Computed values

We ran DFT-r2SCAN on Ag on Si's site in β-Si3N4 in P63/m (charge -3, atom: N with 2 Si at 1.62 Å and 1 Ag at 2.24 Å, 2.2 Å from the defect) and found that its ground-state q_Bader(N) is -2.19 e and its Δq_Bader(N) relative to the pristine bulk is 0.12 e.
When a zinc-for-gallium substitution paired with interstitial hydrogen in GaN (gallium nitride) (charge 0, atom: N with 1 H at 1.02 Å and 3 Ga at 1.95 Å, 1.0 Å from the defect) is calculated with DFT-r2SCAN, the ground-state q_Bader(N) is -1.45 e and the Δq_Bader(N) relative to the pristine bulk is 0.16 e.